At the r2SCAN+rVV10 level, tetrakis(dimethylamido)hafnium adsorbed on a full inhibitor layer of aniline (bound by aniline → C6H6N* + ½ H2; 3.7 per nm²), less one molecule per cell, on bare copper(110) (1.08 nm² periodic slab model) (remark: not checked against measurements) shows a molecular adsorption energy, E(surface + molecule) − E(surface) − E(molecule) of -1.68 eV.

At the ωB97M-V//r2SCAN+rVV10 level, MoOCl4 adsorbed on α-cristobalite SiO2(101) slab terminated with chlorine at 4.9 atoms/nm² (1.63 nm² periodic slab model) (remark: not checked against measurements) shows a molecular adsorption energy, E(surface + molecule) − E(surface) − E(molecule) of -0.54 eV.

According to optB88-vdW//r2SCAN+rVV10, HfCl4 adsorbed on a full inhibitor layer of CF3C2H4SH (bound by CF3C2H4SH + OH* → C3H4SF3* + H2O; 3.3 per nm²), less one molecule per cell, on amorphous HfO2 with 6.7×10¹⁴ OH/cm² (1.19 nm² periodic slab model) (remark: not checked against measurements; one patch of a glass that a learned potential made) has a molecular adsorption energy, E(surface + molecule) − E(surface) − E(molecule) of -1.53 eV.

According to r2SCAN+rVV10, Mo(CO)6 adsorbed on a full inhibitor layer of methanethiol (bound by MeSH → CH3S* + ½ H2; 8.1 per nm²), less one molecule per cell, on bare W(110) (1.48 nm² cell) (remark: not checked against measurements; the reference layer relaxed to a lower form) has a molecular adsorption energy, E(surface + molecule) − E(surface) − E(molecule) of -0.46 eV.

According to rev-vdW-DF2//r2SCAN+rVV10, bis(ethylcyclopentadienyl)ruthenium adsorbed on a full inhibitor layer of diethyl sulfide (bound by Et2S → C2H5S* + C2H5*; 2.2 per nm²) on clean TiN(100) (1.78 nm² periodic slab model) (remark: not checked against measurements) has a molecular adsorption energy, E(surface + molecule) − E(surface) − E(molecule) of -0.80 eV.

According to r2SCAN+rVV10, bis(ethylcyclopentadienyl)ruthenium adsorbed on a full inhibitor layer of 1-octanethiol (bound by OctSH → C8H17S* + ½ H2; 5.7 per nm²), less one molecule per cell, on bare Ru(0001) (1.57 nm² cell) (remark: not checked against measurements; the reference layer relaxed to a lower form) has a molecular adsorption energy, E(surface + molecule) − E(surface) − E(molecule) of -0.54 eV.

At the ωB97M-V//r2SCAN+rVV10 level, bis(acetylacetonato)dioxomolybdenum adsorbed on a full inhibitor layer of bis(dimethylamino)dimethylsilane (bound by SiMe2(NMe2)2 + H* → SiC4H12N* + C2H7N; 1.8 per nm²), less one molecule per cell, on amorphous Al2O3 with 7.2×10¹⁴ OH/cm² (1.11 nm² periodic slab model) (remark: not checked against measurements; crowded by its periodic images; one patch of a glass that a learned potential made; the slab has a lower form) shows a molecular adsorption energy, E(surface + molecule) − E(surface) − E(molecule) of -2.07 eV.

According to optB88-vdW//r2SCAN+rVV10, Mo(CO)6 adsorbed on a full inhibitor layer of (dimethylamino)dimethyl(octyl)silane (bound by SiMe2(nOct)(NMe2) → SiC12H28N* + ½ H2; 2.6 per nm²) on bare molybdenum(110) (1.54 nm² periodic slab model) (remark: not checked against measurements) has a molecular adsorption energy, E(surface + molecule) − E(surface) − E(molecule) of -0.77 eV.